Computed values

formula & symmetry & theory & result \\
\hline
cubic potassium nickel bromide (K6NiBr8) & Fm-3m & r²SCAN+U+rVV10 shifted to the HSE06 gap & energy at which direct absorption first reaches 10 per micrometre 4.38 eV; direct optical absorption coefficient α at λ = 589 nm 0.00 per μm; theoretical maximum power conversion efficiency of a 0.5 μm thick solar cell from direct absorption 0.0 % \\
cubic potassium magnesium uranium oxide (K4MgU3O12) & Im-3m & r²SCAN shifted to the HSE06 gap & energy at which direct absorption first reaches 10 per micrometre 4.41 eV; direct optical absorption coefficient α at λ = 589 nm 0.00 per μm; theoretical maximum power conversion efficiency of a 0.5 μm thick solar cell from direct absorption 0.0 % \\
RbAgMnCl5 & C2/c & r²SCAN+U+rVV10 shifted to the HSE06 gap & energy at which direct absorption first reaches 10 per micrometre 1.16 eV; theoretical maximum power conversion efficiency of a 0.5 μm thick solar cell from direct absorption 32.6 % \\
triclinic ZnVSF5 & P-1 & r²SCAN+U shifted to the HSE06 gap & energy at which direct absorption first reaches 10 per micrometre 1.76 eV; theoretical maximum power conversion efficiency of a 0.5 μm thick solar cell from direct absorption 19.1 % \\
cubic yttrium indium fluoride (YInF6) & Fm-3m & r²SCAN shifted to the HSE06 gap & energy at which direct absorption first reaches 10 per micrometre 9.03 eV; direct optical absorption coefficient α at λ = 589 nm 0.00 per μm; theoretical maximum power conversion efficiency of a 0.5 μm thick solar cell from direct absorption 0.0 % \\
cubic sodium barium iodide (Na6BaI8) & Fm-3m & r²SCAN shifted to the HSE06 gap+SOC & energy at which direct absorption first reaches 10 per micrometre 5.06 eV; direct optical absorption coefficient α at λ = 589 nm 0.00 per μm; theoretical maximum power conversion efficiency of a 0.5 μm thick solar cell from direct absorption 0.0 % \\
cubic Si(CN2)2 (silicon dicarbodiimide) & Pn-3m & r²SCAN shifted to the HSE06 gap & energy at which direct absorption first reaches 10 per micrometre 5.70 eV; direct optical absorption coefficient α at λ = 589 nm 0.00 per μm; theoretical maximum power conversion efficiency of a 0.5 μm thick solar cell from direct absorption 0.0 % \\
cubic sodium mercury fluoride (NaHgF3) & P2_13 & r²SCAN shifted to the HSE06 gap & energy at which direct absorption first reaches 10 per micrometre 5.13 eV; direct optical absorption coefficient α at λ = 589 nm 0.00 per μm; theoretical maximum power conversion efficiency of a 0.5 μm thick solar cell from direct absorption 0.4 % \\
cubic radium gadolinium uranium oxide (Ra2GdUO6) & Fm-3m & r²SCAN+U shifted to the HSE06 gap & energy at which direct absorption first reaches 10 per micrometre 5.63 eV; direct optical absorption coefficient α at λ = 589 nm 0.00 per μm; theoretical maximum power conversion efficiency of a 0.5 μm thick solar cell from direct absorption 0.0 % \\
elpasolite Rb2NaGdF6 & - & r²SCAN shifted to the HSE06 gap & energy at which direct absorption first reaches 10 per micrometre 9.38 eV; direct optical absorption coefficient α at λ = 589 nm 0.00 per μm; theoretical maximum power conversion efficiency of a 0.5 μm thick solar cell from direct absorption 0.0 % \\
double perovskite Cs2NaFeCl6 & Fm-3m & r²SCAN+U+rVV10 shifted to the HSE06 gap & energy at which direct absorption first reaches 10 per micrometre 3.52 eV; direct optical absorption coefficient α at λ = 589 nm 0.00 per μm; theoretical maximum power conversion efficiency of a 0.5 μm thick solar cell from direct absorption 2.3 % \\
cubic double perovskite Ba2BiSbO6 & - & r²SCAN shifted to the HSE06 gap & energy at which direct absorption first reaches 10 per micrometre 4.02 eV; direct optical absorption coefficient α at λ = 589 nm 0.00 per μm; theoretical maximum power conversion efficiency of a 0.5 μm thick solar cell from direct absorption 0.0 % \\
filled β-cristobalite-type CsTaN2 & - & r²SCAN shifted to the HSE06 gap & energy at which direct absorption first reaches 10 per micrometre 3.38 eV; direct optical absorption coefficient α at λ = 589 nm 0.00 per μm; theoretical maximum power conversion efficiency of a 0.5 μm thick solar cell from direct absorption 3.0 % \\
cubic potassium magnesium bromide (K6MgBr8) & Fm-3m & r²SCAN+rVV10 shifted to the HSE06 gap & energy at which direct absorption first reaches 10 per micrometre 6.34 eV; direct optical absorption coefficient α at λ = 589 nm 0.00 per μm; theoretical maximum power conversion efficiency of a 0.5 μm thick solar cell from direct absorption 0.0 % \\
cubic sodium zinc fluoride (Na6ZnF8) & Fm-3m & r²SCAN shifted to the HSE06 gap & energy at which direct absorption first reaches 10 per micrometre 8.89 eV; direct optical absorption coefficient α at λ = 589 nm 0.00 per μm; theoretical maximum power conversion efficiency of a 0.5 μm thick solar cell from direct absorption 0.0 % \\
Mg6CoO8 & Fm-3m & r²SCAN+U shifted to the HSE06 gap & energy at which direct absorption first reaches 10 per micrometre 3.80 eV; direct optical absorption coefficient α at λ = 589 nm 0.00 per μm; theoretical maximum power conversion efficiency of a 0.5 μm thick solar cell from direct absorption 1.0 % \\
cubic rubidium strontium manganese fluoride (Rb4SrMn3F12) & Im-3m & r²SCAN+U shifted to the HSE06 gap & energy at which direct absorption first reaches 10 per micrometre 7.47 eV; direct optical absorption coefficient α at λ = 589 nm 0.00 per μm; theoretical maximum power conversion efficiency of a 0.5 μm thick solar cell from direct absorption 0.0 % \\
cubic Ba2CoTeO6 & Fm-3m & r²SCAN+U shifted to the HSE06 gap & energy at which direct absorption first reaches 10 per micrometre 4.61 eV; direct optical absorption coefficient α at λ = 589 nm 0.00 per μm; theoretical maximum power conversion efficiency of a 0.5 μm thick solar cell from direct absorption 0.5 % \\
Rb4InU3O12 & I4/mmm & r²SCAN+U shifted to the HSE06 gap & energy at which direct absorption first reaches 10 per micrometre 4.34 eV; direct optical absorption coefficient α at λ = 589 nm 0.00 per μm; theoretical maximum power conversion efficiency of a 0.5 μm thick solar cell from direct absorption 0.1 % \\
Tl2UPuO6 & Fm-3m & r²SCAN shifted to the HSE06 gap & energy at which direct absorption first reaches 10 per micrometre 3.65 eV; direct optical absorption coefficient α at λ = 589 nm 0.00 per μm; theoretical maximum power conversion efficiency of a 0.5 μm thick solar cell from direct absorption 5.7 % \\
cubic strontium platinum zirconium oxide (Sr2PtZrO6) & Fm-3m & r²SCAN shifted to the HSE06 gap & energy at which direct absorption first reaches 10 per micrometre 5.01 eV; direct optical absorption coefficient α at λ = 589 nm 0.00 per μm; theoretical maximum power conversion efficiency of a 0.5 μm thick solar cell from direct absorption 0.1 % \\
alpha-manganese(II) sulfide & - & r²SCAN shifted to the HSE06 gap & energy at which direct absorption first reaches 10 per micrometre 3.68 eV; direct optical absorption coefficient α at λ = 589 nm 0.00 per μm; theoretical maximum power conversion efficiency of a 0.5 μm thick solar cell from direct absorption 0.9 % \\
cubic francium lanthanum indium chloride (Fr2LaInCl6) & Fm-3m & r²SCAN+rVV10 shifted to the HSE06 gap & energy at which direct absorption first reaches 10 per micrometre 4.13 eV; direct optical absorption coefficient α at λ = 589 nm 0.00 per μm; theoretical maximum power conversion efficiency of a 0.5 μm thick solar cell from direct absorption 0.0 % \\
alpha-Hg3S2Cl2 & I213 & r²SCAN+rVV10 shifted to the HSE06 gap & energy at which direct absorption first reaches 10 per micrometre 4.10 eV; direct optical absorption coefficient α at λ = 589 nm 0.00 per μm; theoretical maximum power conversion efficiency of a 0.5 μm thick solar cell from direct absorption 1.2 % \\